First-principles data

[rev-vdW-DF2] transfer of one hydrogen atom from Si₃H₈* to the surface, leaving SiH₃SiHSiH₃*, on Cl-modified CoSi(100) (Co/Si-terminated, 8.5 preadsorbed Cl/nm²), supercell area of 1.17 nm² (remark: this method missed its lab check on clean surfaces' barriers; the surface itself rearranges; it may split as it lands; the layer rearranges into a higher form than its reference, and a lower one may exist; the barrier may be too low, as DFT didn't follow the whole path): ETS − EIS, with the adsorbed reactant as initial state = 1.36 eV
[HSE06 on r2SCAN geometries] a-In–Ga–Zn–O with cation ratio In:Ga:Zn = 3:2:1, Ga atom (bonded to 4 O; 2.80 Å from the defect) at an O vacancy holding one H (charge +1; as H on metal; the missing O was bonded to 1 In, 2 Ga and 1 Zn; nearest metals Ga at 1.8 Å, In at 2.0 Å, Ga at 2.6 Å, Zn at 3.1 Å and Ga at 3.2 Å) (remark: such values missed their lab check; a learned potential made the glass): ⁷¹Ga quadrupole coupling C_Q (eQV_zz/h) = 9.6 MHz
[DD-r2SCAN] HfZrO4 (Pc), Mg on Hf's site next to interstitial H, net spin 1 μB at charge 0 and 0 μB at charge -1, in a metastable form at charge 0 (remark: one charge is never the lowest (negative U); from an extrapolated curve; such values missed their lab check): E(q = 0, Req of q = -1) − E(q = 0, Req of q = 0) = 1.20 eV, Huang–Rhys factor for lattice relaxation after the charge-state change -1 → 0, evaluated in charge state 0 = 35
[r2SCAN+rVV10] Sc on the Zn site at the 180° domain boundary on the (213̄0) plane in wurtzite ZnO, IDB*-type boundary kinked every 2½ cells, advancing by displacement of its kinks, defect in the +1 charge state, 89 Å² of wall per defect (remark: not checked against measurements; uncorrected for its images' field, which can attract the wall): binding energy between defect and domain wall, Eb > 0 for attraction = 0.062 eV, absolute value of the defect energy difference between the two domains = 0.000 eV
[r2SCAN+rVV10//rev-vdW-DF2] the reaction SiHI2* → SiI2* + H* on Si-terminated Mo3Si(110) precovered with 4.4 Cl per nm², 1.35 nm² cell (remark: the same calculation in rev-vdW-DF2 missed its lab check on clean surfaces' barriers; the clean surface's value is doubtful): transition-state destabilisation relative to the clean surface, both energies referenced to the gas (positive = less stable) = -0.35 eV
[ωB97M-V/SMD//B3LYP-D4 with 12 explicit outer waters] formation of [Sn(C₃H₂O₄)₂]²⁻ from [Sn(C₃H₂O₄)(H₂O)₂] and C₃H₂O₄²⁻ with release of 2 H₂O in aqueous solution, ligand, in any protonation state: malonate (remark: this method missed its lab check; the method's mean absolute error on like measurements is 2.5 log units): log10 K_assoc at T = 25 °C = 3.5, ΔrG⦵(25 °C) = -20.2 kJ/mol
[HSE06] GeO₂ film on the Ge(001) substrate, O atom (bonded to 2 Ge at 1.72 to 1.77 Å with an angle of 130°; 1.8 Å from the defect's centre; 5.3 Å into the amorphous GeO2 from the interface) at a Ge dangling bond (backed by three O) (charge 0; spin moment 1 μB; 3.6 Å into the amorphous GeO2 from the interface) in a stack (remark: one small model of the interface): ground-state intrinsic atomic orbital (IAO) charge on the oxygen atom = -0.80 e
[RPBE ΔSCF on r2SCAN+rVV10 geometries] adsorbate-free Ta (110) facet, surface Ta atom (bonded to H and 10 Ta; level with the adsorbate-free surface's top heavy atom; one of 2 alike) beside the adsorbed product of the step SiHMe3 → SiMe3* + H*, adsorbed at an areal density of 0.81/nm² (remark: its lab check passed, but had no case like this; the product may have lower forms): Ta 4f7/2 core-level binding energy relative to EF (calibrated against one experimental peak) = 21.92 eV, XPS chemical shift of Ta 4f7/2 from the substrate component = 0.35 eV